## Zr2WTe6 (space group C2/m)
rev-vdW-DF2 results
E_form: -0.5 eV/atom